cubic ordered Ga₀.₇₅Al₀.₂₅P in P4̄3m, As_{Ga} defect, ordered alloy; HSE06 hybrid DFT (remark: this charge state isn't settled); nearest-neighbour As–P distance, charge state -1 2.43 angstrom; As displacement from the ideal lattice site, charge state -1 0.20 angstrom
hexagonal MoP in P6̄m2, Inᵢ diffusion; r2SCAN meta-GGA; indium Bader net charge in the minimum-energy state 0.17 e; m_In, lowest-energy state 0 Bohr magnetons; defect relaxation volume in the ground state 26.7 Å^3; minimum In-P distance in the ground state 2.53 angstrom; minimum In-Mo distance in the ground state 2.59 angstrom
zincblende AsGa in F4̄3m, B_{Ga}-As_{Ga} associate, charge +2, Cs symmetry, local vibrational mode: the 3rd highest of 3; HSE06 at r²SCAN's lattice; harmonic mode frequency ω (64-site supercell, Brillouin zone sampled at one point) 451 cm-1
Ir(111), with a quarter layer of O in fcc hollows (2×2), band of the Pt-C stretch of CH3 bonded to Pt (2 modes per cell) at the reacting site after the step Pt(MeCp)Me3 → C9H15Pt* + H* (Pt(MeCp)Me3 dissociates at a C-H bond of the ring's methyl), 1.0 nm² supercell; rev-vdW-DF2 (remark: the product may have lower forms); average interatomic distance in the bonds that stretch 2.062 angstrom
amorphous-phase Zr₂Al₂O₇, one Ne atom, at one cell's bottleneck, in a ring of 4 Al, 2 Zr and 6 O atoms, centred 1.69 Å from the nearest atom of the undisturbed glass, closest contact Ne to O 2.23 Å; r²SCAN+rVV10 (remark: a learned potential made the glass; bonds of the glass change); length of the jump through the saddle point 3.4 angstrom; net displacement of the most displaced host atom in the barrier-crossing event 0.9 angstrom; activation energy for that single hop out of the shallower well (coarser computational settings) 0.50 eV; barrier height of that single hop above the lower of its two minima, at coarser numerical settings 1.06 eV
the product complex of the gas-phase ligand exchange SiH(N(CH3)2)3 + Zn(C2H5)2 → Si(CH2CH3)(N(CH3)2)3 + ZnH(C2H5), singlet; ωB97X-D3(BJ); entropy with respect to the infinitely separated reactants (298 K, 1 bar) -213.1 J/(mol K); bond length d_N–Zn of the additional bond between the two reacting species 2.36 angstrom; Mayer bond order of the additional N–Zn bond between the two reactants 0.15; Hirshfeld charge of the first reactant fragment 0.06 e
La substituting for Zr paired with an O vacancy at the 180° domain wall on (010) in polar orthorhombic (Pca2₁) ZrO₂, same tetragonal distortion in both domains, no polar-layer offset, q = +1, complex at nonpolar parent coordinates (0, 0, 0) and (0.25, -0.25, -0.25), 3-coordinate O site, 54 Å² of DW per complex, DW motion without O leaving its cation tetrahedron; r²SCAN+rVV10 (remark: not checked against measurements); clean-wall barrier for an equal wall area 0.096 eV
reaction MoH2Cp2* + H* → MoHCp2* + H2* on Mo(321) precovered with 10.8 H per nm², 1.67 nm² surface supercell; harmonic transition-state theory on RPBE//rev-vdW-DF2 (remark: an adsorbate's ring lies on the surface, and has nearly left its metal; the barrier may be too high, as the path starts above the reactants' lowest state; may be too fast, as any rise to the separated fragments isn't counted); log10 of the site-normalized forward rate constant in s⁻¹ at unit coverages, 200 °C -9.6; log10 of the site-normalized forward rate constant in s⁻¹ at unit coverages, 300 °C -5.6; log10 of the site-normalized forward rate constant in s⁻¹ at unit coverages, 400 °C -2.8
a-InGaZnO (In:Ga:Zn = 2:3:1), O atom (bonded to 2 In and 2 Ga; 3.81 Å from the defect) at interstitial H (charge -1; as a hydroxyl; nearest metals Ga at 2.3 Å, Ga at 2.3 Å, Ga at 2.7 Å, In at 2.8 Å and In at 2.9 Å); HSE06 on r²SCAN geometries (remark: such values missed their lab check; a learned potential made the glass; metals trap two of the electrons, and in HSE06 such forms are almost never as stable as charge +1); ¹⁷O NMR quadrupolar coupling parameter C_Q 3.64 MHz
Ga_i near the a-Al₂O₃/a-InGa₃Zn₂O₈ interface, 6.8 Å into the amorphous InGa3Zn2O8 from interface 1, bonded to 4 O at charge +3, bonded to 1 In + 3 O at charge +1; HISS (remark: one site in one model; includes a wider rearrangement of the stack; not converged with the cell's size; the same calculation in HSE06 missed its lab check); defect effective U parameter centered on charge state +2 -2.87 eV
hydroxylated hexagonal La2O3(0001), with 10.0 OH per nm², N atom (in C7H11NZr; bonded to 2 C and Zr; accepting an H bond from O) of the adsorbed product of the step O-H* + O-Zr(C5H5)(NMe2)2* → (O)2Zr(C5H5)(NMe2)* + HNMe2 (earlier: ZrCp(NMe2)3 binds at O-H and loses NMe2 as HNMe2), coverage 0.83 per nm²; r²SCAN ΔSCF on r²SCAN+rVV10 geometries (remark: its lab check passed, but had no case like this; one of several forms of this termination; the surface is metastable, as it has a lower form; the product may have lower forms; a little less sure, as it converged slowly); E_B(N 1s) (adsorbate-free surface E_vac = 0, calibrated to one experimental line) 400.96 eV
bare GaN(101̄0) slab with one Si replacing the nearest like top-layer atom that is not bonded to the active site, reaction Ga(CH3)3(g) → Ga(CH3)2* + CH3* (dissociative adsorption; Ga(CH3)2 goes to the N atom and CH3 to the Ga atom) at two bonded surface atoms (bare Ga and bare N), surface cell area 1.32 nm²; HSE06-D3(BJ)//r²SCAN+rVV10 (remark: not checked against measurements); energy of reaction, from isolated reactants to product -2.75 eV
clean Cu(111), C atom (bonded to 3 H and O; one of 4 alike) of intact adsorbed Ti(OMe)4, coverage 1.14 × 10¹⁴ cm⁻²; r²SCAN+rVV10; minimum bond distance r_min(C–H) 1.09 angstrom; maximum bond distance r_max(C–H) 1.10 angstrom; r(C-O) 1.41 angstrom; height above the topmost non-hydrogen atom of the adsorbate-free surface 4.8 angstrom
second reaction intermediate of aqueous-phase cleavage of ScF₂(H₂O)-OSc(OH)₂(H₂O), a Sc₂O₃ cluster model, at the Sc-O bond by H₂O₂ with its O-O bond preserved, 3 further explicit waters, etchant at 1 mol/L, a path on which the metal first binds the new group; at this point: with the bond whole and a new group other than water on the metal; ωB97M-V/SMD//B3LYP-D4; Wiberg bond index of the Sc–O bond to the leaving group 0.48; net atomic charge of the scandium centre from intrinsic atomic orbitals 1.43 e; partial charge on the leaving oxygen from intrinsic atomic orbital analysis -0.82 e
Hf(HN(CH3)2)CpN adsorbed on Hf/N-terminated HfN(100); r²SCAN+rVV10//rev-vdW-DF2 (remark: the same calculation in rev-vdW-DF2 missed its lab check); ΔE_form (ref. Hf(s), CH₄(g), NH₃(g), H₂(g)) 5.43 eV
the aqueous conversion of [WF3(OH)3]²⁻ (octahedral, triplet) to [WOF3(OH)]²⁻ (square pyramidal, singlet), balanced by liquid water; ωB97M-V/SMD//B3LYP-D4 with no outer waters (remark: not checked against measurements); standard free energy change ΔG° at 25 °C 66.3 kJ mol⁻¹